First-principles data

Crystal; Space group; System; Method; Remark; Result
CdZn3Se3Te; P3m1; (11-20) surface, 8.2 Å film; DFT (PBEsol); -; valence band maximum below the vacuum level 5.50 eV
AlGeP; P3m1; (11-20) surface, 9.8 Å film; HSEsol; -; valence band maximum below the vacuum level 5.41 eV
C54 titanium disilicide; Fddd; Bi-on-Ti substitution, 1 in every 12 substituted; HSE06 hybrid DFT; -; ΔE_sub 6.42 eV
Sr₂Ag₂ZrS₅; C2/m; neutral Zr-on-Sr antisite, 30 atoms per supercell; DFT-LDA; -; calculated E_LUMO − E_HOMO 0.286 eV
Cs₂TiSb₂; Ibam; neutral Cs vacancy, 30-atom supercell, referenced to the pure elements; r²SCAN+rVV10; doubtful: it includes the strain energy of another functional's geometry; defect formation energy 2.24 eV
SrW2O6; C2/m; neutral W vacancy, 27-atom cell; HSE06 hybrid DFT; -; "calculated max. energy gap near EF 5.100 eV; calculated E_LUMO − E_HOMO 5.100 eV"
LaPo; Fm-3m; neutral Po interstitial, 32-atom cell, Po-rich; rev-vdW-DF2; doubtful: it includes the strain energy of another functional's geometry; defect formation energy 1.81 eV
BaHfAs2; P63/mmc; (11-20) surface, 4.0 Å film; PET-OMat-S (machine-learned potential); -; surface energy per unit area 0.47 J m-2
Sc₄HfNi₅(1 1 0) surface; P4/mmm; slab thickness = 8.8 Å; MACE-MPA-0 (machine-learned potential); -; surface energy per unit area 1.15 J m-2
Pt2S2SeTe; Cm; neutral Cu interstitial, 36-atom cell, from the pure elements; PET-OMat-S (machine-learned potential); doubtful: it includes the strain energy of another functional's geometry; defect formation energy 1.20 eV
Bi₂Te₃SeCl₈; P1; -; r²SCAN+D3(BJ); -; conduction-band effective mass 1.50 mₑ
Ta₅Rh; P4/mmm; Mn-on-Ta substitution (site 2 of 3), 1 in every 20 substituted; HSE06 hybrid DFT; -; ΔE_sub 0.46 eV
BaTeSe₂; P4mm; Rb-on-Ba substitution, 1 in every 8 substituted; r²SCAN+SOC; -; density of states within about 0.4 eV of the Fermi energy 0.248 states/eV per atom
RhZn7; Fm-3m; neutral C interstitial, 32-atom cell; r2SCAN meta-GGA; -; density of states within about 0.4 eV of the Fermi energy 0.282 states/eV per atom
Ni₅In(1 0 0) surface; Cmmm; slab thickness = 5.5 Å; DFT-LDA; -; total magnetic moment per atom 0.31 μB per atom
Co₂AlGe; P4/mmm; neutral Al vacancy, 32-atom supercell, referenced to the pure elements; r²SCAN+rVV10; -; defect formation energy 1.74 eV
Ir₁₅SbSi₂₀; Cm; -; DFT (PBEsol); -; density of states within about 0.4 eV of the Fermi energy 0.203 states/eV per atom
W₂PtPd₃; -; film, in (110) orientation,, approximately 9 Å thick, indexed in the ordered unit cell, with Ni on the outermost Pd sites; DFT (PBEsol); -; density of states within about 0.2 eV of the Fermi energy 0.699 states/eV per atom
SrCu₂SiS₄; I-42m; -; SG4; -; hole effective mass mh* harmonically averaged over directions 0.714 mₑ
LaPtBN; P4/nmm; (100) surface, 3.8 Å film; HSE06 hybrid DFT; doubtful: it includes the strain energy of another functional's geometry; surface energy per unit area 1.42 J m-2
Mn₂Fe₃Pd(0 1 0) surface; C2/m; slab thickness = 3.5 Å; MACE-MPA-0 (machine-learned potential); -; surface energy per unit area 1.90 J m-2
Ca₃Ga₄Si₂(1 1 0) surface; C2/m; slab thickness = 7.8 Å; HSE06 hybrid DFT; -; density of states within about 0.2 eV of the Fermi energy 0.383 states/eV per atom
ordered V₂Hf₀.₅Ti₀.₅O₅; Amm2; N-on-O substitution (next to 1 Hf and 2 V), 1 in every 30 substituted; DFT (PBEsol); -; "density of states within about 0.4 eV of the Fermi energy 0.590 states/eV per atom; spin polarization near the Fermi level 92.73 %; total spin magnetic moment of the cell 23 μB; largest local magnetic moment (spin contribution) 1.510 μB"
manganese tetraboride; -; film, in (010) orientation,, around 11 angstroms thick, outermost boron swapped out for gallium; PBEsol+DMFT; -; "long-time d-shell moment in the paramagnet (maximum over sites) 0.437 μB; maximum equal-time d-shell moment 1.861 μB; quasiparticle mass enhancement 1/Z 1.484"
monoclinic aluminum niobate; -; -; HSE06 hybrid DFT; -; "calculated max. energy gap near EF 5.129 eV; calculated E_LUMO − E_HOMO 5.129 eV"
TaNb₃Mo(1 0 0) surface; P-1; slab thickness = 10.3 Å; DFT (PBEsol); -; surface energy per unit area 2.79 J m-2
Sc₂Zr₂O₇(1 1 0) surface; C2/m; slab thickness = 15.8 Å; HSE06 hybrid DFT; -; "average distance from each atom to its closest neighbor 1.990 Å; slab thickness between the outermost nuclei 15.07 Å; shortest nearest-neighbor distance 1.945 Å"
KNa4I5; Immm; neutral I vacancy (site 2 of 3), 30-atom cell; DFT-LDA; doubtful: the moment doesn't fit the electron count, so bands are partly filled on this k-mesh; "total spin magnetic moment of the cell 0.889 μB; largest local magnetic moment (spin contribution) 0.161 μB"
La₂AgCu; Pmc2₁; -; DFT (PBEsol); -; volume per atom 25.4 Å³/atom
Zr₃Al₂O; P4₁32; S-on-O substitution, 1 in every 4 substituted; r2SCAN meta-GGA; -; density of states within about 0.4 eV of the Fermi energy 0.465 states/eV per atom
ZnC; P6₃/mmc; Ga-on-Zn substitution, Ga doping level: 6.25%; rev-vdW-DF2; -; density of states within about 0.4 eV of the Fermi energy 0.146 states/eV per atom
Ta₂Co; I4/mcm; Ge-on-Ta substitution, 1 in every 16 substituted; PET-OMat-S (machine-learned potential); -; ΔE_sub 0.66 eV